First-principles data

Calculations on BiCm$_3$Sn$_4$O$_{14}$ in R-3m with r²SCAN shifted to the HSE06 gap yield a n$_{⊥c}$ (λ = 589 nm) of 2.11 and a c-axis refractive index at 589 nm of 2.09. With DFT-r2SCAN, we obtain for the La-Pd-In compound LaPd$_8$In$_2$ in C2/m an occupation n_5d per La atom of 2.1, a centroid of the occupied La 5d PDOS (E$_F$ = 0) of -3.12 eV, an occupation n_4f per La atom of 0.3, a centroid of the occupied La 4f PDOS (E$_F$ = 0) of -2.47 eV, an occupation n_4d per Pd atom of 9.3 and a centroid of the occupied Pd 4d PDOS (E$_F$ = 0) of -2.74 eV. With r²SCAN+rVV10 shifted to the HSE06 gap, we obtain for C8H14N4S in P-1 a refractive index extrapolated to infinite wavelength of 1.73, an electronic contribution to the dielectric constant of 2.98, an index of refraction n for 589 nm light of 1.76, a birefringence in the long-wavelength limit of 0.228, an optical anisotropy Δn (589 nm) of 0.256 and an Abbe value of 30. Calculations on K2Tl2SnBr6 in C2/m with r²SCAN + SOC yield a valence-band spin splitting of 0.00 meV, a valence-band spin-splitting constant of 0.00 eV Å, a spin splitting of the conduction band of 0.00 meV and a coefficient α of the linear-in-k spin splitting in the conduction band of 0.00 eV Å.